First-principles data

CdZn5S6 (R3); HSE06; calculated largest Eg near the Fermi energy: 3.073 eV; calculated energy separation between the highest filled and lowest empty states: 3.073 eV